## CoZrGe (Pnma), (0 1 0)-oriented surface, film thickness 7.8 Å
r²SCAN results
average nearest-neighbor distance ⟨dNN⟩: 2.426 angstrom
film thickness t from the outermost nuclear positions: 6.320 angstrom
minimum atomic pair distance r_min: 2.311 angstrom

## V2Ti2C3N (R-3m), (11-20)-oriented surface, film thickness 4.4 Å
r²SCAN results
average nearest-neighbor distance ⟨dNN⟩: 2.026 angstrom
film thickness t from the outermost nuclear positions: 3.073 angstrom
minimum atomic pair distance r_min: 1.940 angstrom

## Pt2TaS2Se4 (Cm), freestanding sheet, 2 monolayers
r2SCAN+D3(BJ) results
average nearest-neighbor distance ⟨dNN⟩: 2.454 angstrom
out-of-plane distance between the outermost atoms: 9.055 angstrom
avg. interlayer spacing: 5.685 angstrom

## In2Pd4La, film with its surfaces parallel to the (101) planes, around 9 Å in thickness, indices relative to the ordered structure's axes, outermost In exchanged for Ga
PBEsol results
average nearest-neighbor distance ⟨dNN⟩: 2.659 angstrom
out-of-plane distance between the outermost atoms: 6.606 angstrom
minimum distance d_min from a substitution site to any atom in the rest of the slab: 2.563 angstrom

## Zr3Te (P4/mmm), (110) surface, 10.5 Å film
r²SCAN results
average nearest-neighbor distance ⟨dNN⟩: 3.029 angstrom
film thickness t from the outermost nuclear positions: 8.425 angstrom
minimum atomic pair distance r_min: 2.998 angstrom

## TiCr2Ag2Se6 (P-31m), (10-10)-oriented surface, film thickness 5.4 Å
r²SCAN results
average nearest-neighbor distance ⟨dNN⟩: 2.448 angstrom
film thickness t from the outermost nuclear positions: 3.870 angstrom
minimum atomic pair distance r_min: 2.353 angstrom

## Co2Fe3 (I4/mmm), (0 0 1)-oriented surface, film thickness 21.1 Å
PBEsol results
average nearest-neighbor distance ⟨dNN⟩: 2.414 angstrom
film thickness t from the outermost nuclear positions: 19.60 angstrom
minimum atomic pair distance r_min: 2.389 angstrom

## Rh4MnTi5 (P4/mmm), (1 0 1)-oriented surface, film thickness 8.7 Å
PBEsol results
average nearest-neighbor distance ⟨dNN⟩: 2.504 angstrom
film thickness t from the outermost nuclear positions: 7.988 angstrom
minimum atomic pair distance r_min: 2.288 angstrom

## GaIn8Pt3 (Pm-3m), (1 1 1)-oriented surface, film thickness 3.7 Å
r²SCAN results
average nearest-neighbor distance ⟨dNN⟩: 2.737 angstrom
film thickness t from the outermost nuclear positions: 1.782 angstrom
minimum atomic pair distance r_min: 2.717 angstrom

## stage-1 LiC6, (10-10)-oriented surface, film thickness 7.5 Å
r²SCAN results
average nearest-neighbor distance ⟨dNN⟩: 1.484 angstrom
film thickness t from the outermost nuclear positions: 6.108 angstrom
minimum atomic pair distance r_min: 1.288 angstrom

## Sc5Sb4Te (I4/m), (0 0 1)-oriented surface, film thickness 5.8 Å
r²SCAN results
average nearest-neighbor distance ⟨dNN⟩: 2.913 angstrom
film thickness t from the outermost nuclear positions: 3.368 angstrom
minimum atomic pair distance r_min: 2.910 angstrom

## Al6Ir5 (Immm), (0 0 1)-oriented surface, film thickness 6.3 Å
r²SCAN results
average nearest-neighbor distance ⟨dNN⟩: 2.530 angstrom
film thickness t from the outermost nuclear positions: 4.377 angstrom
minimum atomic pair distance r_min: 2.471 angstrom

## AlAgYLa (P4mm), (1 1 0)-oriented surface, film thickness 7.6 Å
r²SCAN results
average nearest-neighbor distance ⟨dNN⟩: 3.082 angstrom
film thickness t from the outermost nuclear positions: 5.227 angstrom
minimum atomic pair distance r_min: 2.924 angstrom

## Ga2RuSc6 (P-62m), (10-10)-oriented surface, film thickness 6.6 Å
r²SCAN results
average nearest-neighbor distance ⟨dNN⟩: 2.730 angstrom
film thickness t from the outermost nuclear positions: 5.060 angstrom
minimum atomic pair distance r_min: 2.649 angstrom

## scandium aluminate (ScAlO3), film with its surfaces parallel to the (010) planes, around 8 Å in thickness, indices relative to the ordered structure's axes, outermost Sc exchanged for Ga
PBEsol results
average nearest-neighbor distance ⟨dNN⟩: 1.806 angstrom
out-of-plane distance between the outermost atoms: 6.511 angstrom
minimum distance d_min from a substitution site to any atom in the rest of the slab: 1.863 angstrom

## Au5Ag2 (C2/c), (001) surface, 11.2 Å film
r²SCAN results
average nearest-neighbor distance ⟨dNN⟩: 2.814 angstrom
film thickness t from the outermost nuclear positions: 10.29 angstrom
minimum atomic pair distance r_min: 2.756 angstrom